First-principles data

compound	theory	remark	refractive index at 633 nm
a-ZnO-Ga2O3-In2O3 (24.5 mol% Ga2O3 and 4.5 mol% In2O3, balance ZnO)	r²SCAN with HSE06's shift	a learned potential made the glass	1.973
amorphous In67Sn17Zr10Zn6 oxide	r²SCAN with HSE06's shift	a learned potential made the glass	2.110
amorphous Zn46Si19In18Mg17 oxide	r²SCAN with HSE06's shift	a learned potential made the glass	1.858
a-Ga2O3-In2O3-SiO2 (molar ratio 49.6:18.5:31.9)	r²SCAN with HSE06's shift	a learned potential made the glass	1.846
a-SnO2-In2O3-Ga2O3 (20 mol% In2O3 and 9 mol% Ga2O3, balance SnO2)	r²SCAN with HSE06's shift	a learned potential made the glass	2.070
a-SiO2-B2O3-La2O3 (molar ratio 67.5:22.5:9.9)	r²SCAN with HSE06's shift	a learned potential made the glass	1.585
amorphous C45Si39B16 at 2.735 g/cm³	r²SCAN with HSE06's shift	a learned potential made the glass; this method failed a lab check: refractive index	2.942
amorphous In38Zn36Sn26 oxide	r²SCAN with HSE06's shift	a learned potential made the glass	2.122
amorphous Zn72Al28 oxide	r²SCAN with HSE06's shift	a learned potential made the glass	1.871
a-SnO2-ZnO-In2O3-MgO (molar ratio 53:28.1:8.1:10.8)	r²SCAN with HSE06's shift	a learned potential made the glass	2.042
amorphous Si47N26B16C11 at 2.808 g/cm³	r²SCAN with HSE06's shift	a learned potential made the glass; this method failed a lab check: refractive index	3.208
a-SnO2-SiO2-In2O3 (molar ratio 71.9:24:4.2)	r²SCAN with HSE06's shift	a learned potential made the glass	1.903
amorphous In80Sn20 oxide	r²SCAN with HSE06's shift	a learned potential made the glass	2.142
amorphous In30Sn29Al24Ge17 oxide	r²SCAN with HSE06's shift	a learned potential made the glass	1.937
a-In2O3-Ga2O3-ZnO-SiO2 (molar ratio 40.3:21:24.2:14.5)	r²SCAN with HSE06's shift	a learned potential made the glass	1.998
a-SnO2-In2O3-ZnO-Ga2O3 (molar ratio 37.7:18.2:32.5:11.7)	r²SCAN with HSE06's shift	a learned potential made the glass	2.057